{"formula": "SiH3Cl_ads → SiH3_ads + Cl_ads on silicon-terminated Mo3Si(110)", "xc": "rev-vdW-DF2", "remark": "not checked against measurements", "ΔE_rxn (species adsorbed separately) [eV]": 0.08}
{"formula": "clean Si(001)-2×1", "case": "reaction SiHCl(g) → SiHCl* (addition to dangling bonds; the Si atom bridges the two sites) at the two atoms of one dimer (bare Si and bare Si), 2.36 nm² cell", "xc": "RPBE//r2SCAN+rVV10", "remark": "not checked against measurements", "reaction energy relative to the separated reactants [eV]": -2.38}
{"formula": "CH3CH2C(C)O* → CH3CHC(C)O* + H* on Mo(321)", "xc": "optB88-vdW//rev-vdW-DF2", "remark": "not checked against measurements", "ΔE_rxn (species adsorbed separately) [eV]": -0.20}
{"formula": "dissociation of adsorbed RhH(PF3) into adsorbed Rh(PF3) and H on the Al/Rh-terminated RhAl(110) surface", "xc": "r2SCAN+rVV10//rev-vdW-DF2", "remark": "this method puts whole depositions too far uphill", "ΔE_rxn (species adsorbed separately) [eV]": 0.25}
{"formula": "the reaction Al(N(CH3)2)2(acac)* → Al(N(CH3)2)(acac)* + N(CH3)2* on Al/Ir-terminated IrAl(110)", "case": "acac: acetylacetonate", "xc": "rev-vdW-DF2", "remark": "this method puts whole depositions too far uphill", "ΔE_rxn (species adsorbed separately) [eV]": -0.34}
{"formula": "amorphous SiO2 with 4.1 OH/nm²", "case": "reaction [C4H7O2]* + MoCl5 → Cl* + [C4H7O2]MoCl4 at a full inhibitor layer of butanoic acid (bound by nPrCOOH + OH* → C4H7O2* + H2O; 3.4 per nm²), lateral cell area: 1.45 nm²", "xc": "optB88-vdW//r2SCAN+rVV10", "remark": "not checked against measurements; one patch of a glass that a learned potential made; the slab has a lower form", "final-state energy with products adsorbed, relative to reactants at infinite separation [eV]": -1.19}
{"formula": "amorphous SiCN:H dielectric whose H atomic fraction is 39% (represented by Si36N22C28H54)", "case": "reaction Si-N + H2O → Si-OH + H-N of one molecule with one Si-N bond, minimum over the sampled bonds of this type", "xc": "PBE0-D3(BJ) on r2SCAN+rVV10 geometries", "remark": "the same calculation in r2SCAN+rVV10 missed its lab check on reaction energies; the glass is a bond-switching model", "energy change on reaction, starting from the free gas and the gas-free glass (negative when favoured) [eV]": -1.64}
{"formula": "SiF3(ads) → SiF2(ads) + F(ads) on Si-terminated IrSi(011) (axes b < a < c)", "xc": "optB88-vdW//rev-vdW-DF2", "remark": "not checked against measurements", "ΔE_rxn (species adsorbed separately) [eV]": -0.40}
{"formula": "dissociation of Al(CH3CH(CH2)CH3)F* into AlF* and CH3CH(CH2)CH3* on Al/Ni-terminated NiAl(110)", "xc": "optB88-vdW//rev-vdW-DF2", "remark": "this method puts whole depositions too far uphill", "ΔE_rxn (species adsorbed separately) [eV]": 0.81}
{"formula": "the reaction CpH* → (Cp)* + H* on Hf/N-terminated HfN(100)", "xc": "optB88-vdW//rev-vdW-DF2", "remark": "not checked against measurements; the program warned about an electronic state", "ΔE_rxn (species adsorbed separately) [eV]": -0.63}
{"formula": "reaction C2H6* → 2 CH3* on Si-terminated ZrSi2(021) (axes c < a < b)", "xc": "rev-vdW-DF2", "remark": "not checked against measurements", "ΔE_rxn (species adsorbed separately) [eV]": -1.23}
{"formula": "GaAs(110), with one OH on each top Ga and one H on each top As", "case": "etch step *Ga + *OH + HI(g) → *Ga-I + H2O(g) (HI turning OH into H2O), lateral cell area of 1.35 nm²", "xc": "rev-vdW-DF2//r2SCAN+rVV10", "remark": "not checked against measurements; the surface is metastable, as it has a lower form", "ΔE_r from isolated reactants to desorbed products [eV]": -0.98, "energy of reaction from the isolated reactants to the adsorbed products, without desorption [eV]": -1.47, "desorption energy of the product molecule [eV]": 0.48}
{"formula": "CNH2* → CNH* + H* on Ru(10-15)", "xc": "optB88-vdW//rev-vdW-DF2", "remark": "not checked against measurements", "ΔE_rxn (species adsorbed separately) [eV]": -0.69}
{"formula": "bare W(110) slab", "case": "reaction [C2H3O2]* + Mo(C6H6)2 → [C2H3O2]Mo(C6H6)* + C6H6 at a full inhibitor layer of acetic acid (bound by AcOH → C2H3O2* + ½ H2; 7.4 per nm²), lateral cell area: 1.48 nm²", "xc": "optB88-vdW//r2SCAN+rVV10", "remark": "not checked against measurements; a structure isn't fully relaxed", "final-state energy with products adsorbed, relative to reactants at infinite separation [eV]": 0.68, "overall energy change of reaction from isolated reactants to isolated products [eV]": 1.20}
{"formula": "Ru(dmbd)(CO)2* on a-HfO2 (6.7 OH per nm²), formed via Ru(dmbd)(CO)3 → Ru(dmbd)(CO)2* + CO", "case": "reaction Ru(dmbd)(CO)2* + H2 → Ru(dmbd)(CO)2(H2) (which leaves the surface), lateral cell area: 1.19 nm²", "xc": "ωB97M-V//r2SCAN+rVV10", "remark": "not checked against measurements; one patch of a glass that a learned potential made; the precursor's own reaction is doubtful; the reference surface relaxed to a lower form", "final-state energy with products adsorbed, relative to reactants at infinite separation [eV]": -0.26, "overall energy change of reaction from isolated reactants to isolated products [eV]": 0.87, "desorption energy E_des of the gas-phase product [eV]": 1.13}
{"formula": "reaction Mo((CH3)3CNH2)((CH3)3CN)(NH2)* → Mo((CH3)3CN)(NH2)* + (CH3)3CNH2* on Mo/N-terminated β-Mo2N(001)", "xc": "RPBE//rev-vdW-DF2", "remark": "this method puts whole depositions too far uphill; the program warned about an electronic state", "ΔE_rxn (species adsorbed separately) [eV]": -0.41}
{"formula": "Al(CH3)2ClF(ads) → Al(CH3)ClF(ads) + CH3(ads) on RuAl(100) with Al termination", "xc": "RPBE//rev-vdW-DF2", "remark": "this method puts whole depositions too far uphill", "ΔE_rxn (species adsorbed separately) [eV]": 0.01}
{"formula": "Re(0001) + 1.0 F nm⁻² (terrace)", "case": "etch step *ReO3 + *F → ReO3F(g) (the Re is an adatom, and takes F from the terrace), lateral cell area of 1.05 nm²", "xc": "rev-vdW-DF2//r2SCAN+rVV10", "remark": "not checked against measurements", "overall reaction energy to the desorbed products [eV]": 2.60}
{"formula": "the reaction TiF2* → TiF* + F* on Si-terminated C54-TiSi2(111)", "xc": "rev-vdW-DF2", "remark": "this method puts whole depositions too far uphill", "ΔE_rxn (species adsorbed separately) [eV]": 0.03}
{"formula": "CHNH2* → CNH2* + H* on Co(0001)", "xc": "RPBE//rev-vdW-DF2", "remark": "not checked against measurements", "ΔE_rxn (species adsorbed separately) [eV]": -0.69}
{"formula": "Si22C22O33H66 model of organosilicate glass (SiCOH) with a methyl-to-silicon ratio of 1", "case": "reaction Si-O + H2 → Si-H + H-O of one molecule with one Si-O bond, at a typical Si–O–Si linkage of 149°, breaking bond 1.64 Å, target Si bonded to 2 O and 2 C, leaving O to 2 Si", "xc": "r2SCAN+rVV10", "remark": "this method missed its lab check on reaction energies; the glass is a bond-switching model", "energy change on reaction, starting from the free gas and the gas-free glass (negative when favoured) [eV]": 1.18}
{"formula": "Si2N2O glass", "case": "reaction Si-O + NH3 → Si-NH2 + H-O of one molecule with one Si-O bond, minimum over the sampled bonds of this type", "xc": "r2SCAN on r2SCAN+rVV10 geometries", "remark": "the same calculation in r2SCAN+rVV10 missed its lab check on reaction energies; a learned potential made the glass; the attacked bond doesn't fully break", "energy change on reaction, starting from the free gas and the gas-free glass (negative when favoured) [eV]": -0.03}
{"formula": "bromine transfer from adsorbed CH3Br to the Si-terminated TiSi(210) surface (b < c < a setting) to form adsorbed CH3", "xc": "RPBE//rev-vdW-DF2", "remark": "not checked against measurements", "ΔE_rxn (species adsorbed separately) [eV]": -0.86}
{"formula": "H-covered Ge0.875Sn0.125(001)-2×1, coherently strained to Ge (−1.9% in-plane strain)", "case": "reaction H* + H* → H2(g) (recombinative desorption) at the two atoms of one dimer (Ge-H and Ge-H), 2.56 nm² slab cell", "xc": "RPBE//r2SCAN+rVV10", "remark": "not checked against measurements; one random arrangement of the alloy", "reaction energy ΔE_r to the isolated products [eV]": 0.70, "pre-desorption reaction energy (to adsorbed products) [eV]": 0.71, "desorption energy E_des (gaseous product) [eV]": -0.01}